Simulation summary

Within ωB97M-V without VV10//ωB97X-D3(BJ), gaseous W(OH) (name: hydroxotungsten) (remark: a ground state's spin is unsure) is found to have a magnitude of the dipole moment of 1.02 D.
A nearest-neighbor Fᵢ–C_O pair in monoclinic HfO₂ (charge 0, spin 1/2, on the O site with 3 Hf at a mean 2.08 Å, about C1 symmetry, nucleus: O with 4 Hf at 2.11 to 2.26 Å, 2.95 Å from the atom with the most spin) was studied in r2SCAN on HSE06 geometries (remark: a lower, rearranged state exists; in a test radical the isotropic part was over 25% off the all-electron value), where its isotropic hyperfine parameter a for ¹⁷O equals -12.6 MHz and its oxygen-17 anisotropic hyperfine constant b, defined by A∥ = a + 2b equals -2.84 MHz.
Er-doped, O-deficient tetragonal ZrO₂ (P42/nmc) with Er on 6.25% of cation sites and compensating vacancies on 1.56% of O sites (epitaxial constraint: polar phase (111), biaxial strain 0%, orientation of lowest energy for this phase, 1 SQS, Zr₃₀Er₂O₆₃) was studied in PBEsol (remark: the same calculation in r2SCAN+rVV10 missed its lab check), where its one third of the trace of the static dielectric tensor at fixed strain equals 43.0, its clamped static out-of-plane κ for a fourfold axis about 55° to the film normal equals 41.3, its ε_min^S (static, smallest principal value) equals 22.0, its middle eigenvalue of the static dielectric tensor at fixed strain equals 53.2 and its largest principal static εr at constant strain equals 54.0.
Within DD-r2SCAN, a nearest-neighbor Vac_Si–Te_Si pair in diamond cubic Si in Fd3̄m, No. 227 (net magnetization 1 μB (q = +1), 2 μB (q = 0)) (remark: the spin is unsure; such values missed their lab check) is found to have an emission FWHM at 0 K for electron capture in charge state +1 of 0.12 eV.
Within scalar-relativistic r2SCAN, an isolated Zn⁰–Zn⁰ atom pair (lowest unrestricted SCF solution located) is found to have a net number of unpaired electrons at 1.3 Å of 2, a net number of unpaired electrons at 1.4 Å of 2, a net number of unpaired electrons at 1.5 Å of 0.00, a net number of unpaired electrons at 1.6 Å of 0.00, a net number of unpaired electrons at 1.8 Å of 0.00 and a net number of unpaired electrons at 2 Å of 0.00.
the aqueous complexation reaction [Ru(H₂O)₆]³⁺ + C₂H₃O₂⁻ = [Ru(C₂H₃O₂)(H₂O)₅]²⁺ + H₂O (ligand, in any protonation state: acetate) was studied in PBE0-D3(BJ)/SMD//B3LYP-D4 with no outer waters (remark: the same calculation in ωB97M-V/SMD missed its lab check; the method's mean absolute error on like measurements is 8.8 log units), where its base-10 logarithm of the binding constant K at 25 °C equals 17.4.
Within TASK, a C vacancy near the interface of SiO2 on 4H-SiC(11-20) (4H-SiC region, 5.3 Å from interface no. 2, 4 Si in the site's first coordination shell) (remark: one site in one model; shallow levels aren't counted) is found to have a favored charge state with the Fermi energy at the 4H-SiC VBM of 2 e and a stable defect charge in the n-type limit (EF = E_CBM) of 4H-SiC of -2 e.
the gas-phase reaction Ti(OMe)4(NH2Me) → Ti(OMe)4 + MeNH2 was studied in a collision-limit estimate on r2SCAN-D4//PBE0-D3(BJ) (remark: not checked against measurements), where its upper limit of log10 k∞ (k∞ in s⁻¹) at 200 °C equals 12.6.
polar orthorhombic (Pca21) HfO2 with La on 6.25% of the cation sites and Nb on 6.25% of the cation sites ((001) film at -2% biaxial strain, one quasi-random Hf28La2Nb2O64 cell, single domain, axis 1 the long one and 3 along the polarization as counted from fluorite) was studied in LDA (remark: not checked against measurements), where its second-order elastic constant C11 equals 453 GPa, its second-order elastic constant C22 equals 414 GPa, its second-order elastic constant C33 equals 417 GPa, its second-order elastic constant C23 equals 164 GPa, its second-order elastic constant C13 equals 159 GPa and its second-order elastic constant C12 equals 208 GPa.
The reaction Mo(CO)6 → Mo(CO)5* + CO at a full inhibitor layer of butanoic acid (bound by nPrCOOH + OH* → C4H7O2* + H2O; 3.4 per nm²) on amorphous SiO₂ with 4.1 OH per 100 Å² of surface (1.45 nm² supercell, gas pressure 10 Pa) was studied in transition-state theory on optB88-vdW//r2SCAN+rVV10 (remark: not checked against measurements; one patch of a glass that a learned potential made; the slab has a lower form; with estimated vibrations), where its log10 of the site-normalized net reaction rate in s⁻¹ at 150 °C, with competing channels neglected equals -10.2, its log10 of the site-normalized net reaction rate in s⁻¹ at 250 °C, with competing channels neglected equals -8.4 and its log10 of the site-normalized net reaction rate in s⁻¹ at 350 °C, with competing channels neglected equals -7.1.
Within r2SCAN+rVV10, the reaction AlCH3(g) + H* → AlH(CH3)* (insertion in a surface bond) at a surface Si atom at a step's edge on 4H-SiC(0001̄) with bilayer steps and an adsorbed H layer (2.62 nm² supercell) is found to have an Al-Si bond length of the newly formed bond in the product of 2.51 Å and an Al-H bond length of the newly formed bond in the product of 1.60 Å.
the aqueous reaction H2O + Si(OH)3(NHSiF3) → Si(OH)3(NH2) + SiF3(OH) (undissociated molecules at 1 mol/L in pure water, no explicit solvent) was studied in r2SCAN-D4/SMD//B3LYP-D4 (remark: checked against only a few measurements), where its Gibbs free energy of reaction at 25 °C equals -34.2 kJ mol⁻¹.